Calculated properties

formula  symmetry  case  theory  atomic volume [Å³/atom]
Ni3Au2Cd3  Pmmm  +0.8% biaxial strain in the (001) plane  GGA-PBE  16.1